CuF2MnO (space group C2, No. 5); r2SCAN+rVV10; calculated band gap: 0.1 eV